Calculated properties

SrAlTaO5 in C2/c, (100) surface, against: GaN | band alignment (HSE06, as a correction to r2SCAN) (remark: about 0.5 eV more on a face of like energy) | barrier for electrons from GaN by HSE06: 1.08 eV
scheelite-type LaAsO$_{4}$, (001) surface plane, against: GaN | band alignment (HSE06, as a correction to r2SCAN) | barrier for electrons from GaN by HSE06: 1.28 eV | barrier for holes from GaN by HSE06: 1.88 eV | limiting barrier from GaN by HSE06 at the most stable face: 1.28 eV
SrTh(BO$_{3}$)$_{2}$ in #31, (010) surface plane, against: GaN | band alignment (HSE06, as a correction to r2SCAN) (remark: about 2.1 eV less on a face of like energy) | barrier for electrons from GaN by HSE06: 5.56 eV
Tb$_{2}$GaAlO$_{6}$ in #14, (010) surface plane, against: GaN | band alignment (HSE06, as a correction to r2SCAN) (remark: 4f levels left out) | barrier for electrons from GaN by HSE06: 2.29 eV | barrier for holes from GaN by HSE06: 1.37 eV | limiting barrier from GaN by HSE06 at the most stable face: 1.37 eV